DFT results

formula & symmetry & case & functional & remark & result \\
\hline
Ti4Pt4GeSi3 & R3m & V_{Ti}^0 (site 1 of 4), 36-atom cell, from the pure elements & r2SCAN & - & formation energy 4.6 eV \\
Sr2MgAu4Si3 & P-4m2 & Ga_{Si} (4-fold site), 1 in 12 & MACE-MPA-0 (machine-learned potential) & - & substitution energy -0.3 eV \\
Tl2RuCl2Br4 & C2/m & (001) surface plane, 11.6 Å film & PET-OMat-S (machine-learned potential) & - & surface energy 0.0 J/m² \\
WTi7Si5Ge3 & Pm & V_{Ti}^0 (site 3 of 7), 32-atom cell, from the pure elements & r2SCAN-L & doubtful: it includes the strain energy of another functional's geometry & formation energy 1.6 eV \\
NiAl4 & I4/mmm & V_{Ni}^0, 45-atom cell, Al-rich & LDA & doubtful: it includes the strain energy of another functional's geometry & formation energy 0.0 eV \\
Cd2HgSe2Te & Imm2 & (010) surface plane, 11.1 Å film & PBEsol & - & ionization potential 5.3 eV \\
Ti6MoCo5 & Cmmm & - & EAM (force field) & - & shear modulus (Hill average) 34.34 GPa; Young's modulus (Hill average) 94.53 GPa; Poisson's ratio (Hill average) 0.377; longitudinal speed of sound in a polycrystal 5.221 km/s; transverse speed of sound in a polycrystal 2.324 km/s; elastic Debye temperature 318.3 K \\
In2TiO5 & Cmcm & Ti_{i}^0, 32-atom cell, from the pure elements & PBEsol & - & formation energy -0.7 eV \\
NaAgTl2F6 & R3 & Cl_{F} (2-fold site), 1 in 18 & HSE06 & - & lattice constant a 6.304 Å; lattice constant c 16.12 Å; mean distance from the doped site to its 2 nearest neighbours 2.582 Å; change in volume per atom 3.176 % \\
SrAl2As2 & P63/mmc & - & PBEsol & - & bulk modulus 59 GPa \\
orthorhombic AgInSe2 & - & (100) surface plane, 7.3 Å film & HISS & - & electron affinity 4.3 eV \\
Pd5Zn & P-62m & (10-10) surface, 12.3 Å film & r2SCAN & - & mean distance to the nearest neighbour 2.666 Å; distance between the film's outermost nuclei 10.91 Å; shortest distance between two atoms 2.603 Å \\
CaIn3 & P63/mmc & B_{i}^0, 24-atom cell & MS0 & - & density of states within about 0.4 eV of the Fermi level 0.453 states/eV per atom \\
La2Pd6In & P-3m1 & (10-11) surface plane, 15.5 Å film & HSE06 & - & work function 2.8 eV \\
Pd2AgZn & P4/mmm & - & WC & - & density of states within about 0.4 eV of the Fermi level 0.263 states/eV per atom \\
Rb5AuO2Te & P4/mmm & - & PBEsol+D3(BJ) & - & calculated band gap 1.3 eV \\
Ti4Fe5Al & P4/mmm & - & r2SCAN & - & volume 12 Å³ per atom \\
CaRh2Si2 & I4/mmm & (100) surface plane, 8.1 Å film & SCAN+rVV10 & - & work function 4.2 eV \\
Sr2Ir4SnSb3 & P-4m2 & Sb_{Ir}^0 (site 3 of 3), 30-atom cell, from the pure elements & r2SCAN & - & formation energy 1.8 eV \\
thortveitite-type In2Si2O7 & - & W_{In}, 1 in 6 & LDA & doubtful: differences from other cells or methods may come from unequal k-meshes, smearings or other settings & largest spin moment on one atom 2.279 μB \\
FePt3Au2 & C2/m & - & EAM (force field) & - & transverse speed of sound in a polycrystal 1.617 km/s; elastic Debye temperature 221.7 K \\
A15 V3Pd & Pm-3n & Ga_{Pd}, 12.5% Ga & MS0 & - & density of states within about 0.4 eV of the Fermi level 1.068 states/eV per atom \\
MoVS3Se & Cm & - & rVV10 & - & formation energy -0.9 eV per atom \\
Na2ThAg2Se4 & C2/m & Cd_{Na}, 1 in 8 & HSE06 & doubtful: a hybrid seldom loses a moment, so this one has probably kept a false state from its start & calculated widest gap near the Fermi level 1.141 eV; calculated gap between filled and empty levels 0.000 eV; net spin moment of the cell 0.000 μB; largest spin moment on one atom 0.000 μB \\